First-principles data

formula; symmetry; case; method; remark; result; experimental value
monoclinic NbMo5; C2/m; -; BEEF-vdW; -; theoretical band gap 0.00 eV; -
chalcopyrite copper aluminum ditelluride; -; Ag_Cu center, 1 in 8; OFR2; doubtful: it includes the strain energy of another functional's geometry; ΔE_sub 0.09 eV; -
VRh; P4/mmm; Ni substituting for Rh, 1 in 16; r2SCAN; -; density of states within about 0.4 eV of the Fermi energy 1.019 states/eV per atom; -
rhombohedral Y4Zn3Ga; R-3m; -; LDA; -; density of states within about 0.4 eV of the Fermi energy 0.830 states/eV per atom; -
TaNbCN; P3m1; Cl substituting for N (site 3 of 3), 1 in 12; SevenNet-l3i5 (machine-learned potential); -; ΔE_sub 2.46 eV; -
orthorhombic ScZr2P(001) surface; Cmcm; 12.5 Å film; r2SCAN; -; density of states within about 0.2 eV of the Fermi energy 0.903 states/eV per atom; -
trigonal Sr2Ni3(10-10) surface; P-3m1; 3.5 Å film; TM; -; total magnetic moment per atom 0.28 μB/atom; -
IrCo6Ni5; Immm; -; LDA; doubtful: it includes the strain energy of another functional's geometry; formation energy from the elements 0.05 eV per atom; -
SrCuMnSe3; P21/m; neutral Se vacancy (next to 3 Mn), 24-atom cell; r²SCAN+rVV10; -; "density of states within about 0.4 eV of the Fermi energy 0.359 states/eV per atom; spin polarization P close to the Fermi level 75.91 %; total magnetic moment per cell 18.11 μB; maximum site-projected spin moment 4.329 μB"; -
hexagonal CoAl6Si2; P-62m; -; HSE06; -; "density of states within about 0.4 eV of the Fermi energy 0.182 states/eV per atom; Voigt–Reuss–Hill shear modulus 77.39 GPa; Young's modulus (Voigt–Reuss–Hill average) 187.6 GPa; single-crystal elastic constant C11 234.0 GPa; single-crystal elastic constant C12 70.18 GPa; single-crystal elastic constant C13 43.68 GPa"; -
orthorhombic Rh2Sb(100) surface; Pnma; 8.5 Å film; rev-vdW-DF2; -; workfunction 4.22 eV; -
tetragonal CoPd5As; P4/mmm; neutral Pd_As center, 28-atom cell; r2SCAN; -; "average outward displacement of the defect's nearest neighbors 0.100 Å; maximum change in position of a host atom 0.117 Å"; -
FeB; Cmcm; Li substituting for Fe, 1 in 12; r2SCAN; -; ΔE_sub 0.65 eV; -
monoclinic Y4Sc3InN8; P2/m; neutral Va_N center (site 2 of 4), 32-atom cell, from the pure elements; HSE06; doubtful: it includes the strain energy of another functional's geometry; formation energy E_f 3.82 eV; -
orthorhombic Sr2La2O5; Cmce; -; SOGGA; doubtful: it includes the strain energy of another functional's geometry; formation energy from the elements -3.09 eV per atom; -
cubic YScAgCu(110) surface; F-43m; 9.7 Å film; r2SCAN; -; density of states within about 0.2 eV of the Fermi energy 0.883 states/eV per atom; -
monoclinic Ga8Te3Se3S2; Cm; Cd_Ga center (site 4 of 8), 1 in 16; r²SCAN+D3(BJ); -; "a-axis lattice constant 33.00 Å; lattice constant b 3.878 Å; length of lattice vector c 6.673 Å; average bond length at the dopant site (4 nearest neighbors) 2.569 Å; atomic volume change ΔΩ/Ω0 0.005 %"; -
tetragonal Ti2Nb5Mo; I4/mmm; -; HSE06; -; theoretical band gap 0.00 eV; -
tetragonal Y2Rh5P2; P4/mmm; neutral Va_Rh center (14-fold site), 36-atom cell; r2SCAN; -; density of states within about 0.4 eV of the Fermi energy 0.416 states/eV per atom; -
monoclinic KZrSe2F(010) surface; P21/m; 7.7 Å film; r²SCAN+SOC; -; theoretical min. direct gap 2.350 eV; -
tetragonal WO3; P4/ncc; Cd substituting for W, 1 in 8; DD-r²SCANH; doubtful: the run may have ended in a false, metastable or unconverged electronic or spin state; "theoretical largest eigenvalue gap in the neighborhood of the Fermi level 0.890 eV; theoretical E_gap (HOMO-LUMO) 0.000 eV; total magnetic moment per cell 2 μB"; undoped WO3 (phase not stated): band gap = 2.8 eV (indirect, approximate)
Hg2CuTi-type Mn2CoGa(110) surface; -; 4.0 Å film; PBEsol+SOC; -; workfunction 4.31 eV; -
tetragonal RhIn2(101) surface; I4/mcm; 8.6 Å film; PBEsol; -; workfunction 4.44 eV; -
tetragonal BaPtAl6; P4/mmm; -; MS1; -; density of states within about 0.4 eV of the Fermi energy 0.292 states/eV per atom; -
La2NiCuO6; -; (11-20) film, about 11 Å thick; HSE06; -; theoretical band gap 0.00 eV; -
monoclinic Pd3NiSi4; Pm; -; PET-OMat-S (machine-learned potential); -; formation energy from the elements -0.49 eV per atom; -
Nb4WMo5; P4/mmm; -; vdW-DF3-opt2; doubtful: it includes the strain energy of another functional's geometry; formation energy from the elements -0.11 eV per atom; -
hexagonal InBiSb; P63/mmc; -; r2SCAN; doubtful: the k-mesh, or the interpolation on it, may be too coarse; "a-axis lattice constant 5.671 Å; length of lattice vector c 6.387 Å"; -
tetragonal NbMo5Ir2; P-4m2; neutral Va_Mo center (site 2 of 2), 32-atom cell; PBEsol; -; density of states within about 0.4 eV of the Fermi energy 1.022 states/eV per atom; -
rhombohedral Cs3TeO3F3; R3; Cl_O center, 1 in 9; DD-PBE0; -; "theoretical E_gap (HOMO-LUMO) 3.625 eV; total magnetic moment per cell 1 μB; maximum site-projected spin moment 0.166 μB"; -
TaW2S3Se3; Cm; sheet, 1 layer; r2SCAN; -; density of states within about 0.2 eV of the Fermi energy 0.319 states/eV per atom; -
orthorhombic SrCaPt2Al6; Amm2; -; r2SCAN; -; atomic volume 20.2 Å³ per atom; -